First-principles data

Calculations on TiSiO4 (titanium orthosilicate) [Cmmm] with r2SCAN yield a ΔH_f of -3.1 eV per atom. Calculations on FePO4 [Cmcm] (spins ferromagnetic) with LDA yield a ΔH_f of -2.1 eV per atom. In the lab, FePO4 (phase not stated) shows a formation enthalpy of -299.6 kcal/mol (298 K). Calculations on intermetallic Ca4AlBi [P4mm] with WC (remark: doubtful: it includes the strain energy of another functional's geometry) yield a ΔH_f of -0.4 eV per atom. With WC, we obtain for intermetallic AuBiSn2 [P-3m1] a ΔH_f of 0.0 eV per atom. With PBEsol, we obtain for Se3Sn2Sr2Te3 [Cm] a ΔH_f of -0.8 eV per atom. With PBEsol, we obtain for barium indium tin oxide (BaIn2SnO6) [P4/mmm] a ΔH_f of -1.4 eV per atom. Calculations on GePt2Ru2Si3 [Pm] with PBEsol yield a ΔH_f of -0.6 eV per atom. Calculations on a free-standing 2D crystal of S2Se2SnTa with PBEsol yield a ΔH_f of -0.5 eV per atom. Calculations on molybdenum tungsten aluminum nitride (MoWAl2N4) [P3m1] with PBE (remark: doubtful: it includes the strain energy of another functional's geometry) yield a ΔH_f of -0.7 eV per atom. With SevenNet-l3i5 (machine-learned potential), we obtain for calcium lead zirconium oxide (CaPbZr2O6) [P4/mmm] a ΔH_f of -2.7 eV per atom. Calculations on Ag2Se4SiZn [P-3m1] with LDA (remark: doubtful: it includes the strain energy of another functional's geometry) yield a ΔH_f of -0.1 eV per atom. With PBEsol, we obtain for a sheet of WMoTe4 a ΔH_f of -0.2 eV per atom.